Simulation summary

Compound, Case, Functional, Remark, Result
"Al(CH3)2Cl* → Al(CH3)Cl* + CH3* on Br-precovered, Al-terminated Al3Ta(110) (7.2 Br/nm²)", A = 1.4 nm², RPBE//rev-vdW-DF2, "the barrier may be far too high, as the path may not begin at the reactant's lowest pose; the surface itself rearranges; counts from the reactant's rearranged layer; the top may be too high, as its layer is in a higher form than the reactant's; may include a further rebuilding of the surface", apparent activation energy relative to the gas-phase reactant 1.74 eV
reaction Co(tmeda)Cl2* → Co(tmeda)Cl* + Cl* on Si-terminated CoSi2(111) precovered with 5.4 CH3 per nm², "1.49 nm² cell, tmeda: tetramethylethylenediamine", rev-vdW-DF2, "this method missed its lab check on clean surfaces' barriers; the surface itself rearranges; the barrier may be too low, as DFT didn't follow the whole path; any barrier to entering the layer is left out", apparent activation energy relative to the gas-phase reactant -2.08 eV
CH3CH2OH* dissociation to CH3CHOH* + H* on CH2CHCH2/Ir(111) with 2.9 CH2CHCH2 species/nm², A = 1.03 nm², r2SCAN+rVV10//rev-vdW-DF2, the same calculation in rev-vdW-DF2 missed its lab check on clean surfaces' barriers; any barrier to entering the layer is left out, apparent activation energy relative to the gas-phase reactant 0.18 eV
HCOOH* dissociation to CHOH* + O* on CH2CHCHCH2/Mo(110) with 1.8 CH2CHCHCH2 species/nm², A = 1.12 nm², r2SCAN+rVV10//rev-vdW-DF2, "the same calculation in rev-vdW-DF2 missed its lab check on clean surfaces' barriers; the layer has a lower arrangement that the search missed; the barrier may be too high, as the path starts above the reactants' lowest state; any barrier to entering the layer is left out", apparent activation energy relative to the gas-phase reactant -1.39 eV
the reaction Ni(CO)4* → Ni(CO)3* + CO* on Si-terminated NiSi2(111) precovered with 5.2 H per nm², 1.15 nm² cell, rev-vdW-DF2, this method missed its lab check on clean surfaces' barriers; any barrier to entering the layer is left out, apparent activation energy relative to the gas-phase reactant 0.00 eV
SiH3CH3* → CH3* + SiH3* on tetragonal MoSi2(112) (Si-terminated) with 12.1 O/nm² preadsorbed, A = 1.24 nm², rev-vdW-DF2, "this method missed its lab check on clean surfaces' barriers; the layer has a lower arrangement that the search missed; the surface itself rearranges; may include a further rebuilding of the surface; only an estimate, as no saddle converged", apparent activation energy relative to the gas-phase reactant 0.70 eV
the reaction Al(CH3CH(CH2)CH3)3* → Al(CH3CH(CH2)CH3)2* + CH3CH(CH2)CH3* on Al/Sc-terminated Al3Sc(111) precovered with 2.5 (Cp) per nm², 2.03 nm² cell, optB88-vdW//rev-vdW-DF2, the same calculation in rev-vdW-DF2 missed its lab check on clean surfaces' barriers; the surface itself rearranges; any barrier to entering the layer is left out, apparent activation energy relative to the gas-phase reactant -0.50 eV
reaction RhCl3* → RhCl2* + Cl* on Si-terminated MnP-type RhSi(011) (axes b < a < c) precovered with 7.6 CH3 per nm², A = 1.58 nm², RPBE//rev-vdW-DF2, "the layer rearranges into a higher form than its reference, and a lower one may exist; the search may have missed a lower arrangement of the layer", apparent activation energy relative to the gas-phase reactant 0.27 eV; ΔE_TS relative to the clean surface (gas-phase reference for both) 3.15 eV
CH3OH* → CH3O* + H* on Ru(10-15) with 1.2 chd per nm², "1.69 nm² cell, chd: 1,3-cyclohexadiene", RPBE//rev-vdW-DF2, any barrier to entering the layer is left out, apparent activation energy relative to the gas-phase reactant 0.39 eV
reaction Si2H6* → SiH3SiH2* + H* on Si-terminated IrSi(011) (axes b < a < c) precovered with 4.4 PF3 per nm², A = 1.57 nm², optB88-vdW//rev-vdW-DF2, the same calculation in rev-vdW-DF2 missed its lab check on clean surfaces' barriers; the saddle has no imaginary mode on a rigid slab; any barrier to entering the layer is left out, apparent activation energy relative to the gas-phase reactant -0.22 eV
the reaction SiHCl3* → SiHCl2* + Cl* on Co/Si-terminated CoSi(100) precovered with 1.9 (Cp) per nm², 1.56 nm² cell, r2SCAN+rVV10//rev-vdW-DF2, the same calculation in rev-vdW-DF2 missed its lab check on clean surfaces' barriers; any barrier to entering the layer is left out; DFT didn't follow the whole path; the slab's lower magnetic state isn't used, apparent activation energy relative to the gas-phase reactant -0.47 eV
the reaction RhH(CO)4* → Rh(CO)4* + H* on Rh(111) precovered with 9.9 H per nm², 1.01 nm² cell, optB88-vdW//rev-vdW-DF2, the same calculation in rev-vdW-DF2 missed its lab check on clean surfaces' barriers, apparent activation energy relative to the gas-phase reactant -3.35 eV
SiH3CH3* → SiH2CH3* + H* on Si-terminated PtSi(011) (b < a < c) with 5.1 F nm⁻² preadsorbed, A = 1.58 nm², rev-vdW-DF2, this method missed its lab check on clean surfaces' barriers; any barrier to entering the layer is left out, apparent activation energy relative to the gas-phase reactant -0.03 eV
SiH3N(CH3)2(a) → SiH2N(CH3)2(a) + H(a) on Si-terminated t-WSi2(112) predosed to a coverage of 6.4 Br atoms/nm², A = 1.24 nm², r2SCAN+rVV10//rev-vdW-DF2, "the same calculation in rev-vdW-DF2 missed its lab check on clean surfaces' barriers; the layer has a lower arrangement that the search missed; the surface itself rearranges; the layer rearranges into a higher form than its reference, and a lower one may exist; DFT didn't follow the whole path", apparent activation energy relative to the gas-phase reactant 0.47 eV
SiH2I2* → SiHI2* + H* on Si-terminated C54-TiSi2(111) with 8.8 Br/nm² preadsorbed, A = 1.36 nm², rev-vdW-DF2, "this method missed its lab check on clean surfaces' barriers; the layer has a lower arrangement that the search missed; the barrier may be too high, as the path starts above the reactants' lowest state; the surface itself rearranges; counts from the reactant's rearranged layer; the top may be too high, as its layer is in a higher form than the reactant's; the search may have missed a lower arrangement of the layer; may include a further rebuilding of the surface; the layer is metastable", apparent activation energy relative to the gas-phase reactant 1.63 eV
reaction Ni(tmeda)Cl2* → NiCl2* + tmeda* on Al/Ni-terminated NiAl(110) precovered with 7.3 CH3 per nm², "1.64 nm² cell, tmeda: tetramethylethylenediamine", r2SCAN+rVV10//rev-vdW-DF2, "the same calculation in rev-vdW-DF2 missed its lab check on clean surfaces' barriers; any barrier to entering the layer is left out; DFT didn't follow the whole path; may be bound too weakly, as this method favours another spin", apparent activation energy relative to the gas-phase reactant -0.34 eV
Si3H8* dissociation to SiH3SiH2SiH2* and H* on the Ni/Si-terminated NiSi(111) surface at a preadsorbed Cl coverage of 6.9 nm⁻², A = 1.16 nm², RPBE//rev-vdW-DF2, any barrier to entering the layer is left out, apparent activation energy relative to the gas-phase reactant 1.05 eV
elementary step NbCl5* → NbCl4* + Cl* on NbSi2(10-12) (Si termination) with CH3 pre-adsorbed at 6.5 per nm², A = 1.53 nm², optB88-vdW//rev-vdW-DF2, "the same calculation in rev-vdW-DF2 missed its lab check on clean surfaces' barriers; the surface itself rearranges; the layer rearranges into a higher form than its reference, and a lower one may exist; may include a further rebuilding of the surface; getting through the layer probably has a higher barrier", apparent activation energy relative to the gas-phase reactant 0.09 eV
reaction AlH(CH3)2* → AlH(CH3)* + CH3* on Al/Ir-terminated IrAl(110) precovered with 2.9 PF3 per nm², A = 1.02 nm², r2SCAN+rVV10//rev-vdW-DF2, "the same calculation in rev-vdW-DF2 missed its lab check on clean surfaces' barriers; the layer rearranges into a higher form than its reference, and a lower one may exist", apparent activation energy relative to the gas-phase reactant -2.73 eV
the reaction Cu(acac)2* → Cu(acac)* + acac* on Al-terminated θ-CuAl2(001) precovered with 1.1 acac per nm², "1.83 nm² cell, acac: acetylacetonate", r2SCAN+rVV10//rev-vdW-DF2, the same calculation in rev-vdW-DF2 missed its lab check on clean surfaces' barriers; the saddle has no imaginary mode on a rigid slab, apparent activation energy relative to the gas-phase reactant -4.66 eV
reaction NiCp(NO)* → Ni(Cp)* + NO* on Ni-terminated δ-Ni2Si(100) (axes b < a < c) precovered with 3.8 Cl per nm², A = 1.05 nm², rev-vdW-DF2, "this method missed its lab check on clean surfaces' barriers; the layer rearranges into a higher form than its reference, and a lower one may exist", apparent activation energy relative to the gas-phase reactant -1.98 eV; ΔE_TS relative to the clean surface (gas-phase reference for both) 0.35 eV
the reaction SiHI3* → SiHI2* + I* on Si-terminated HfSi(210) (axes b < c < a), -, optB88-vdW//rev-vdW-DF2, the same calculation in rev-vdW-DF2 missed its lab check; it probably has a faster way to split; further bonds break past the saddle, apparent activation energy relative to the gas-phase reactant -2.52 eV
"RuF5* ⟶ RuF4* + F* on a 11.2 nm⁻² F-precovered, Al-terminated RuAl(100) surface", A = 1.07 nm², r2SCAN+rVV10//rev-vdW-DF2, "the same calculation in rev-vdW-DF2 missed its lab check on clean surfaces' barriers; the surface itself rearranges; the layer rearranges into a higher form than its reference, and a lower one may exist; any barrier to entering the layer is left out", apparent activation energy relative to the gas-phase reactant -5.33 eV